{"formula": "chalcopyrite silver aluminum disulfide", "sg": "I-42d", "xc": "r2SCAN", "single-crystal elastic constant C44 [GPa]": 23.82, "ν_H": 0.369, "longitudinal wave speed c_L in a polycrystal [km s⁻¹]": 5.015, "transverse elastic wave velocity in the polycrystal [km s⁻¹]": 2.288, "Θ_D (elastic) [K]": 277.5}
{"formula": "BeCdSn2As4", "sg": "I-42m", "xc": "MACE-MPA-0 (machine-learned potential)", "single-crystal elastic constant C44 [GPa]": 30.86, "ν_H": 0.331, "longitudinal wave speed c_L in a polycrystal [km s⁻¹]": 4.054, "transverse elastic wave velocity in the polycrystal [km s⁻¹]": 2.037, "Θ_D (elastic) [K]": 230.3}
{"formula": "LaScMn6Rh6P8", "sg": "P-6m2", "xc": "PET-OMat-S (machine-learned potential)", "single-crystal elastic constant C44 [GPa]": 91.04, "largest normal-mode wavenumber at the simulation cell's Brillouin-zone center [cm-1]": 424.6, "alloy formation enthalpy from the P-6m2 parent compounds ScMn3Rh3P4 and LaMn3Rh3P4 [meV/atom]": 2.351, "ν_H": 0.242, "longitudinal wave speed c_L in a polycrystal [km s⁻¹]": 5.621, "transverse elastic wave velocity in the polycrystal [km s⁻¹]": 3.279}
{"formula": "In4AuTi5", "sg": "P4/mmm", "xc": "PET-MAD-S 1.6 (machine-learned potential)", "single-crystal elastic constant C44 [GPa]": 62.82, "ν_H": 0.288, "longitudinal wave speed c_L in a polycrystal [km s⁻¹]": 4.478, "transverse elastic wave velocity in the polycrystal [km s⁻¹]": 2.443, "Θ_D (elastic) [K]": 306.4}
{"formula": "Pd2Co5Fe3", "sg": "P3m1", "xc": "SevenNet-0 (machine-learned potential)", "single-crystal elastic constant C44 [GPa]": 3.59, "ν_H": 0.429}
{"formula": "In3Hf12Mg", "sg": "P4/mmm", "xc": "PET-OMAD-S (machine-learned potential)", "single-crystal elastic constant C44 [GPa]": 62.53, "ν_H": 0.310}
{"formula": "Ga2SrSi2", "sg": "P-3m1", "xc": "PET-OMat-S (machine-learned potential)", "single-crystal elastic constant C44 [GPa]": 6.67, "ν_H": 0.370, "longitudinal wave speed c_L in a polycrystal [km s⁻¹]": 4.058, "transverse elastic wave velocity in the polycrystal [km s⁻¹]": 1.843, "Θ_D (elastic) [K]": 217.0}
{"formula": "AuRuTa", "sg": "I4mm", "xc": "PBEsol", "single-crystal elastic constant C44 [GPa]": 106.1, "ν_H": 0.380}